Simulation summary

ScAgO2 (space group P63/mmc), on the lattice of LuAgO2 by r²SCAN -> electron effective mass 0.59 mₑ